[r2SCAN] CaGe₃Sb₃Te [P4/mmm] (remark: the magnetic order is undecided): magnetization M = 0.05 μ_B/atom
[PBEsol] IrPdBe₂ [Fm3̄m]: λ⟨ω²⟩ = 207 meV², electron-phonon-coupling-weighted log-average phonon energy = 24.6 meV
[r2SCAN] CaSmCuNiO₆ [R3]: mean atomic volume = 10.5 Å^3/atom
[DD-r²SCANH with spin-orbit coupling] Cs2AgPbCl5 [Ima2]: calculated band gap E_g = 3.94 eV
[r2SCAN] Ta3Be2 [P4/mbm]: mean atomic volume = 14.1 Å^3/atom
[r2SCAN] RbNaNb₂O₆ [P4mm]: mean atomic volume = 14.3 Å^3/atom
[r²SCAN+rVV10] BaCaNH [P6₃mc]: pressure dependence of the mean index of refraction d⟨n⟩/dP = 20.12 10⁻³ per GPa, max. stress optical coefficient (SOC) = 12.13 per TPa, maximum acousto-optical figure of merit n⁶p²/(ρv³) for longitudinal sound waves = 33.67 10⁻¹⁵ s³/kg, Brillouin figure (n⁷p²/ρv)_max = 857 10⁻⁹ m² s/kg
[PBEsol] NaAlS₂ [I4/mcm]: low-frequency dielectric constant = 11.2
[rev-vdW-DF2] Ba₂H₃Cl [P3̄m1]: density ρ = 4.30 g cm⁻³, energy relative to the most stable decomposition products = 3 meV per atom
[r2SCAN] Be(ClO2)2 [C2]: density ρ = 2.17 g cm⁻³, energy relative to the most stable decomposition products = 363 meV per atom, E_coh = 3.07 eV per atom
[r2SCAN] SnIrSe [P21/c]: mean atomic volume = 20.4 Å^3/atom
[PBE against the same mixture] PdBe12 [I4/mmm], compare: mixture: PBE decomposition energy E_d (compound minus competing-phase mixture) = 80 meV per atom